Computed values

Task: estimate the DFT-PBEsol result for Ag substituting for Ge in MnCo2Ge (Fm-3m) (1 in 8).
Answer: substitution energy 2.25 eV

Task: estimate the DFT-r2SCAN result for a two-dimensional structure of Cr2MnO8 (P-3) (2 monolayers).
Answer: mean electron effective mass 2.30 m_e

Q: What does DFT-HSE06 give for the (11-20) surface of MgYbGa4 (P-6m2) (6.5 Å film)?
A: The density of states within about 0.2 eV of the Fermi level is 0.277 states/eV per atom.

Q: What does DFT-PBEsol give for Mg substituting for In in Ag5In (R3m) (1 in 4) (remark: doubtful)?
A: The substitution energy is -0.69 eV.